DFT results

Crystal  Symmetry  System  Functional  Remark  Result
BaYBi  I4/mmm, #139  (100)-oriented surface, 9.8 Å thick film  GAM  doubtful: it includes the strain energy of another functional's geometry  surface energy 0.6 J/m2
LaFe2C2  Fddd  (010) surface, 6.4 Å film  DFT (PBEsol)  -  surface energy 1.8 J/m2
B11 TiAu  P4/nmm  (100) surface, 6.6 Å film  MS-B86bl  -  calculated band gap 0.0 eV
Ba2SiO2S2  P21/m, #11  Cl substituting for S (Cl_S) (5-fold site), site fraction 1/8  DFT (PBEsol)  -  net spin moment of the cell 1 μB; largest spin moment on one atom 0.100 μB
TlCdSb  -  slab cut parallel to the (010) plane, ~10 Å thick, outermost Tl replaced by Na  vdW-DF-C09  -  electron affinity 3.2 eV
Fe2Ir  C2/m, #12  (100)-oriented surface, 8.3 Å thick film  HSE06 hybrid DFT  -  density of states within about 0.2 eV of the Fermi level 0.342 states/eV per atom; spin polarisation near the Fermi level -25.56 %; largest spin moment on one atom 3.341 μB
HfCoAl2  -  slab cut parallel to the (001) plane, around 13 Å in thickness, indices relative to the ordered structure's axes  HSE06 hybrid DFT  -  work function 3.9 eV
BaRhBiO6  P312  neutral Bi interstitial, 27-atom cell  DFT-LDA  -  net spin moment of the cell 0.975 μB; largest spin moment on one atom 0.200 μB
HfTa5Mo4  P4/mmm, #123  (101)-oriented surface, 6.3 Å thick film  HSE06 hybrid DFT  -  calculated band gap 0.0 eV
IrAg2Zn5  C2/m, #12  -  r2SCAN+SOC  -  density of states within about 0.4 eV of the Fermi level 0.276 states/eV per atom
Bi2Sb2S3  R-3m, #166  neutral Bi antisite on the Sb site (Bi_Sb), 28-atom cell, chemical potentials of the pure elements  r2SCAN+D3(BJ)  -  defect formation energy 0.0 eV
ZrPdAs  P31m, #157  Bi substituting for As (Bi_As) (next to 3 Pd and 6 Zr), site fraction 1/9  revTPSS  doubtful: the average over energy may be far from the value at the Fermi level itself, and can even change the other way  density of states within about 0.4 eV of the Fermi level 0.596 states/eV per atom